Q: What does DFT (r2SCAN) give for Ag2CdTiS4 (I-42m)?
A: The volume is 23 Å³/atom.

Task: estimate the DFT (r2SCAN) result for EuPdPb2 (Cmcm).
Answer: quadrupole coupling size (Pd) 50.6 MHz, highest NQR line (Pd) 14.1 MHz, field gradient Vzz (Pb) 26.8 ×10²¹ V/m² and field gradient's asymmetry (Pb) 0.65

Task: estimate the DFT (r2SCAN) result for Ca3Al2P4 (calcium aluminum phosphide) (C2/c).
Answer: elastic constant (C44) 34.8 GPa, elastic constant (C55) 39.2 GPa, elastic constant (C66) 43.7 GPa, elastic constant (C15) 0.1 GPa, elastic constant (C25) -2.5 GPa and elastic constant (C35) -11.6 GPa

Q: What does r²SCAN+U+rVV10 give for CoFeCl4 (cobalt iron chloride) (P-42c)?
A: The field gradient Vzz (Co) is -0.63 ×10²¹ V/m², the field gradient's asymmetry (Co) is 0.00, the quadrupole coupling size (Co) is 6.41 MHz, the highest NQR line (Co) is 1.37 MHz, the field gradient Vzz (Fe) is 18.2 ×10²¹ V/m² and the field gradient's asymmetry (Fe) is 0.51.

Task: estimate the r²SCAN+U result for Ca2Mn9O13 (calcium manganese oxide) (P-1).
Answer: elastic constant (C44) 62.7 GPa, elastic constant (C55) 50.0 GPa, elastic constant (C66) 42.2 GPa, elastic constant (C14) 0.9 GPa, elastic constant (C15) 8.1 GPa and elastic constant (C16) -21.5 GPa

Task: estimate the r²SCAN+rVV10 result for C12H8Br2O4S2 (C2/c).
Answer: electron mass (along b) 1.5 m_e and electron mass (at 2° from the normal to the bc plane) 49 m_e

Q: What does DFT (r2SCAN) give for YIrGa2 (Cmcm)?
A: The plasma frequency is 4.65 eV, the rms Fermi velocity is 5.05 ×10⁵ m/s, the resistivity times mean free path is 12.4 ×10⁻¹⁶ Ω m², the lowest plasma frequency is 4.13 eV, the highest plasma frequency is 5.34 eV and the resistivity times mean free path along best axis is 9.93 ×10⁻¹⁶ Ω m².

Task: estimate the r²SCAN+rVV10 result for BaTiSe2S (P4/mmm).
Answer: volume 24 Å³/atom